monoclinic Pr2(CN2)3 in C2/m, No. 12 by r2SCAN meta-GGA → elongation of the equilibrium shape 1.658, flatness of the equilibrium shape 1.31, share of the equilibrium shape on its main form of face 35 %, mean surface energy of the equilibrium shape 0.65 J/m², formation energy of a 5 nm particle -0.785 eV per atom, sphericity of the equilibrium shape 0.85